DFT results

With r2SCAN meta-GGA, we obtain for MnAu14Ge (Amm2) a DOS at the Fermi level (SOC included) of 0.36 per eV per atom.
With r²SCAN+rVV10, we obtain for CsCeCuS3 (Cmcm, orthorhombic) a C44 of 14.7 GPa, a C55 of 28.3 GPa and a C66 of 20.3 GPa.
With HSE06 hybrid DFT, we obtain for C26H16CuN4O4 (P-1, triclinic) a max abs(m) in Cu atomic spheres of 0.72 Bohr magnetons.
With r2SCAN meta-GGA, we obtain for Zr2Ir5Al (Pbam) a color coordinate L* of 77, an a* coordinate in CIELAB color space of -1, a CIELAB yellow-blue coordinate b* of -2 and a C* (CIELAB color) of 2.